Calculated properties

At the r²SCAN+D3(BJ) level, an As2 Ga3 Sb1(100) slab [I-4m2] (4.1 Å film) shows an ionisation energy of 5.0 eV.